First-principles data

TiNbTa4 (space group F-43m) by MACE-MPA-0 (machine-learned potential) → lowest ω_opt(Γ) (< 0 if imaginary) 52.39 1/cm
Ba2SH2 (space group P-3m1), at 3 GPa by DFT (PBEsol) → lowest ω_opt(Γ) (< 0 if imaginary) 78.83 1/cm, average high-frequency dielectric constant 4.597, polarization-averaged long-wavelength refractive index 2.144, optical anisotropy Δn (ne − no) 0.015
TiV2Ga3 (space group Cmmm), +2.4% uniaxial strain along [010] by PET-OMAD-S (machine-learned potential) → lowest ω_opt(Γ) (< 0 if imaginary) 164.1 1/cm
CdAlSbS (space group R3m) by DFT (PBEsol) → lowest ω_opt(Γ) (< 0 if imaginary) 45.95 1/cm
C38-type MnAlGe by r2SCAN meta-GGA → lowest ω_opt(Γ) (< 0 if imaginary) 122.8 1/cm
GeBiTe3 (space group R-3) by DFT-LDA → lowest ω_opt(Γ) (< 0 if imaginary) 31.65 1/cm
MgHgBeS3 (space group Imm2), (001) plane strained biaxially by -1.5% by HSEsol+SOC → lowest ω_opt(Γ) (< 0 if imaginary) 40.99 1/cm
TaP (space group P-62m) by r2SCAN meta-GGA → lowest ω_opt(Γ) (< 0 if imaginary) 42.58 1/cm
infinite-layer SrCuO2, [110], [001] shear strain component = +2.25% by vdW-DF-cx → lowest ω_opt(Γ) (< 0 if imaginary) 142.5 1/cm
ordered In0.5Al0.5Bi (space group P-4m2) by DFT-LDA → lowest ω_opt(Γ) (< 0 if imaginary) 24.33 1/cm
LiCN (space group Pnma) by r2SCAN meta-GGA (remark: doubtful: two programs disagree under PBEsol) → lowest ω_opt(Γ) (< 0 if imaginary) 58.38 1/cm
Mg2Pt (space group C2/c) by PET-OMAD-S (machine-learned potential) → lowest ω_opt(Γ) (< 0 if imaginary) 71.35 1/cm
2H-Si, +1% [0001] uniaxial strain, lateral dimensions fixed by modified Tersoff (force field) → lowest ω_opt(Γ) (< 0 if imaginary) 186.4 1/cm
TiPt2In (space group P4/mmm), using the ScPt2In cell parameters by HSE06 hybrid DFT → lowest ω_opt(Γ) (< 0 if imaginary) 68.14 1/cm
YPd (space group Cmcm) by HSE06 hybrid DFT → lowest ω_opt(Γ) (< 0 if imaginary) 91.11 1/cm
BaPtAu4 (space group Cmmm) by DFT-LDA → lowest ω_opt(Γ) (< 0 if imaginary) 57.73 1/cm